Computed values

tetragonal MoRuSi₄ [#123] | GGA-PBEsol | electronic density of states near the Fermi level (within about 0.2 eV): 0.313 states/eV per atom
cubic InAuLi₂ [#216] | WC | electronic density of states near the Fermi level (within about 0.2 eV): 0.302 states/eV per atom | mean Fermi velocity ⟨vF⟩: 10.63 10⁵ m/s
delta′-Ti2N [I41/amd], -2.4% biaxial strain in the (001) plane | revTPSS | electronic density of states near the Fermi level (within about 0.2 eV): 0.406 states/eV per atom | energy relative to the unstrained structure: 27.70 meV/atom | mean in-plane normal stress in the tension-positive convention: -13.81 GPa
tetragonal In₄Ag₃ [#139] | GGA-PBE | electronic density of states near the Fermi level (within about 0.2 eV): 0.322 states/eV per atom